First-principles data

We ran r2SCAN meta-GGA on an In atom (bonded to 6 O; 2.87 Å from the defect) at interstitial H (charge -1; as a hydroxyl; nearest metals Zn at 2.5 Å, In at 2.5 Å, Zn at 2.5 Å, In at 2.9 Å and Zn at 3.1 Å) in In-Zn-O in the amorphous phase (In:Zn at. ratio 2:1) (remark: not checked against measurements; a learned potential made the glass; it may ionize in a larger cell; metals trap two of the electrons, and in HSE06 such forms are almost never as stable as charge +1; without the cell's charged background, about 0.2 eV higher per unit of positive charge; with the core hole its sign may differ) and found that its initial-state ΔBE(In 1s) vs. the In mean in the defect-free film is -0.22 eV and its initial-state In 1s core-level binding energy shift relative to the same atom in the defect-free structure is 0.54 eV.
When an In atom (bonded to 6 O; to 5 O without the defect; 2.94 Å from the defect) at interstitial H (charge -1; as a hydroxyl; nearest metals Zn at 2.5 Å, Ga at 2.7 Å, Zn at 2.7 Å, In at 2.9 Å and In at 2.9 Å) in amorphous oxide with a metal composition of In:Ga:Zn = 2:1:3 is calculated with r2SCAN meta-GGA (remark: not checked against measurements; a learned potential made the glass; it may ionize in a larger cell; metals trap two of the electrons, and in HSE06 such forms are almost never as stable as charge +1; includes a lasting rearrangement of the glass; without the cell's charged background, about 0.2 eV higher per unit of positive charge; with the core hole its sign may differ), the initial-state ΔBE(In 1s) vs. the In mean in the defect-free film is -0.64 eV and the initial-state In 1s core-level binding energy shift relative to the same atom in the defect-free structure is -0.80 eV.
We ran r2SCAN meta-GGA on an In atom (bonded to 5 O; 3.06 Å from the defect) at interstitial H (charge -1; as H on metal; nearest metals Zn at 1.6 Å, Ga at 1.8 Å, In at 3.1 Å, In at 3.3 Å and In at 3.3 Å) in amorphous oxide with a metal composition of In:Ga:Zn = 3:1:1 (remark: not checked against measurements; a learned potential made the glass; usually not the lowest form at this charge; without the cell's charged background, about 0.2 eV higher per unit of positive charge; with the core hole its sign may differ) and found that its initial-state ΔBE(In 1s) vs. the In mean in the defect-free film is 0.14 eV and its initial-state In 1s core-level binding energy shift relative to the same atom in the defect-free structure is -0.24 eV.
When an In atom (bonded to 5 O; 2.82 Å from the defect) at interstitial H (charge -1; as H on metal; nearest metals In at 1.8 Å, In at 2.1 Å, In at 2.3 Å, In at 2.8 Å and In at 3.5 Å) in In-Ga-O in the amorphous phase (In:Ga at. ratio 3:1) is calculated with r2SCAN meta-GGA (remark: not checked against measurements; a learned potential made the glass; usually not the lowest form at this charge; without the cell's charged background, about 0.2 eV higher per unit of positive charge; with the core hole its sign may differ), the initial-state ΔBE(In 1s) vs. the In mean in the defect-free film is 0.23 eV and the initial-state In 1s core-level binding energy shift relative to the same atom in the defect-free structure is -0.01 eV.
When an In atom (bonded to 5 O; to 6 O without the defect; 3.85 Å from the defect) at an O vacancy (charge +2; the missing O was bonded to 3 In and 1 Ga; nearest metals In at 2.3 Å, Ga at 2.4 Å, In at 2.6 Å, In at 2.8 Å and In at 3.8 Å) in In-Ga-O in the amorphous phase (In:Ga at. ratio 1:1) is calculated with r2SCAN meta-GGA (remark: not checked against measurements; a learned potential made the glass; without the cell's charged background, about 0.2 eV higher per unit of positive charge; with the core hole its sign may differ), the initial-state ΔBE(In 1s) vs. the In mean in the defect-free film is 0.31 eV and the initial-state In 1s core-level binding energy shift relative to the same atom in the defect-free structure is 0.10 eV.
We ran r2SCAN meta-GGA on an In atom (with a share of the trapped electrons; neighbours O at 2.16, 2.22, 2.26 and 2.28 Å; nearest metal In at 2.87 Å; 1.91 Å from the defect) at an O vacancy with one H 2.3 Å away (charge -1; as H on metal; the missing O was bonded to 3 In; the metals nearest to the vacant site are In at 1.5 Å, In at 1.9 Å, In at 2.3 Å, In at 3.1 Å and In at 3.5 Å) in amorphous oxide with a metal composition of In:Ga:Zn = 10:1:1 (remark: not checked against measurements; a learned potential made the glass; it may ionize in a larger cell; metals trap two of the electrons, and in HSE06 such forms are almost never as stable as charge +1; without the cell's charged background, about 0.2 eV higher per unit of positive charge; with the core hole its sign may differ) and found that its initial-state ΔBE(In 1s) vs. the In mean in the defect-free film is 0.34 eV and its initial-state In 1s core-level binding energy shift relative to the same atom in the defect-free structure is 0.40 eV.
We ran r2SCAN meta-GGA on an In atom (bonded to 6 O; 3.22 Å from the defect) at interstitial H (charge +1; as a hydroxyl; nearest metals Zn at 2.5 Å, Zn at 2.6 Å, In at 2.8 Å, In at 2.8 Å and In at 3.2 Å) in amorphous oxide with a metal composition of In:Ga:Zn = 2:1:2 (remark: not checked against measurements; a learned potential made the glass; includes a lasting rearrangement of the glass; without the cell's charged background, about 0.2 eV higher per unit of positive charge; with the core hole its sign may differ) and found that its initial-state ΔBE(In 1s) vs. the In mean in the defect-free film is -0.03 eV and its initial-state In 1s core-level binding energy shift relative to the same atom in the defect-free structure is -0.10 eV.
When an In atom (bonded to 5 O; 2.80 Å from the defect) at interstitial H (charge -1; as a hydroxyl; nearest metals In at 2.6 Å, Ga at 2.7 Å, In at 2.8 Å, Ga at 2.8 Å and In at 2.8 Å) in amorphous oxide with a metal composition of In:Ga:Zn = 2:2:1 is calculated with r2SCAN meta-GGA (remark: not checked against measurements; a learned potential made the glass; metals trap two of the electrons, and in HSE06 such forms are almost never as stable as charge +1; includes a lasting rearrangement of the glass; without the cell's charged background, about 0.2 eV higher per unit of positive charge; with the core hole its sign may differ), the initial-state ΔBE(In 1s) vs. the In mean in the defect-free film is 0.17 eV and the initial-state In 1s core-level binding energy shift relative to the same atom in the defect-free structure is 0.14 eV.
We ran r2SCAN meta-GGA on an In atom (bonded to 5 O; 2.69 Å from the defect) at an O vacancy (charge +2; the missing O was bonded to 4 In; nearest metals In at 2.3 Å, In at 2.7 Å, In at 2.7 Å, In at 2.8 Å and In at 3.4 Å) in amorphous In-Zn oxide (In:Zn = 5:1) (remark: not checked against measurements; a learned potential made the glass; without the cell's charged background, about 0.2 eV higher per unit of positive charge; with the core hole its sign may differ) and found that its initial-state ΔBE(In 1s) vs. the In mean in the defect-free film is 0.77 eV and its initial-state In 1s core-level binding energy shift relative to the same atom in the defect-free structure is 0.24 eV.
We ran r2SCAN meta-GGA on an In atom (bonded to 7 O; 2.75 Å from the defect) at interstitial H (charge -1; as a hydroxyl; nearest metals Ga at 2.3 Å, In at 2.4 Å, In at 2.5 Å, In at 2.7 Å and In at 2.8 Å) in In-Ga-O in the amorphous phase (In:Ga at. ratio 2:1) (remark: not checked against measurements; a learned potential made the glass; it may ionize in a larger cell; metals trap two of the electrons, and in HSE06 such forms are almost never as stable as charge +1; without the cell's charged background, about 0.2 eV higher per unit of positive charge; with the core hole its sign may differ) and found that its initial-state ΔBE(In 1s) vs. the In mean in the defect-free film is 0.55 eV and its initial-state In 1s core-level binding energy shift relative to the same atom in the defect-free structure is 0.33 eV.
We ran r2SCAN meta-GGA on an In atom (bonded to 5 O; 3.82 Å from the defect) at an O vacancy (charge 0; the missing O was bonded to 2 In and 2 Zn; nearest metals In at 1.9 Å, In at 1.9 Å, Zn at 2.2 Å, Zn at 2.3 Å and Ga at 3.4 Å) in amorphous InGaZnO4 (cooled at 3 K/ps) (remark: not checked against measurements; a learned potential made the glass; with the core hole its sign may differ) and found that its initial-state ΔBE(In 1s) vs. the In mean in the defect-free film is 0.04 eV and its initial-state In 1s core-level binding energy shift relative to the same atom in the defect-free structure is 0.25 eV.
When an In atom (bonded to 5 O; 2.85 Å from the defect) at interstitial H (charge +1; as a hydroxyl; nearest metals In at 2.5 Å, Zn at 2.5 Å, Zn at 2.8 Å, In at 2.9 Å and In at 3.0 Å) in amorphous oxide with a metal composition of In:Ga:Zn = 3:2:1 is calculated with r2SCAN meta-GGA (remark: not checked against measurements; a learned potential made the glass; without the cell's charged background, about 0.2 eV higher per unit of positive charge; with the core hole its sign may differ), the initial-state ΔBE(In 1s) vs. the In mean in the defect-free film is 0.18 eV and the initial-state In 1s core-level binding energy shift relative to the same atom in the defect-free structure is -0.14 eV.
When an In atom (bonded to 6 O; 3.82 Å from the defect) at an O vacancy holding two H (charge 0; as two H on metals; the missing O was bonded to 2 In and 2 Zn; nearest metals In at 2.0 Å, Zn at 2.1 Å, Zn at 2.2 Å, In at 2.9 Å and Ga at 3.1 Å) in amorphous In-Ga-Zn oxide (In:Ga:Zn = 1:1:4) is calculated with r2SCAN meta-GGA (remark: not checked against measurements; a learned potential made the glass; with the core hole its sign may differ), the initial-state ΔBE(In 1s) vs. the In mean in the defect-free film is 0.29 eV and the initial-state In 1s core-level binding energy shift relative to the same atom in the defect-free structure is -0.06 eV.
When an In atom (bonded to 6 O; 3.90 Å from the defect) at an O vacancy holding one H (charge -1; as H on metal; the missing O was bonded to 1 In and 2 Ga; nearest metals Ga at 1.6 Å, In at 1.7 Å, Ga at 2.1 Å, In at 3.5 Å and In at 3.6 Å) in amorphous oxide with a metal composition of In:Ga:Zn = 4:1:1 is calculated with r2SCAN meta-GGA (remark: not checked against measurements; a learned potential made the glass; it may ionize in a larger cell; metals trap two of the electrons, and in HSE06 such forms are almost never as stable as charge +1; without the cell's charged background, about 0.2 eV higher per unit of positive charge; with the core hole its sign may differ), the initial-state ΔBE(In 1s) vs. the In mean in the defect-free film is 0.18 eV and the initial-state In 1s core-level binding energy shift relative to the same atom in the defect-free structure is -0.12 eV.
We ran r2SCAN meta-GGA on an In atom (bonded to 6 O; 3.73 Å from the defect) at an O vacancy holding one H (charge -1; as H on metal; the missing O was bonded to 3 In and 1 Zn; nearest metals In at 2.0 Å, In at 2.0 Å, Zn at 2.3 Å, In at 2.7 Å and Zn at 3.2 Å) in amorphous oxide with a metal composition of In:Ga:Zn = 4:2:3 (remark: not checked against measurements; a learned potential made the glass; it may ionize in a larger cell; metals trap two of the electrons, and in HSE06 such forms are almost never as stable as charge +1; without the cell's charged background, about 0.2 eV higher per unit of positive charge; with the core hole its sign may differ) and found that its initial-state ΔBE(In 1s) vs. the In mean in the defect-free film is -0.46 eV and its initial-state In 1s core-level binding energy shift relative to the same atom in the defect-free structure is -0.10 eV.